Computed values

PBEsol+D3 predicts that Ba2Al3InSe4Te4 (Pm) (remark: doubtful: it includes the strain energy of another functional's geometry) has an enthalpy of mixing ΔH_mix from the Cccm end members BaAl2Se2Te2 and BaIn2Se2Te2 of 4.439 meV/atom.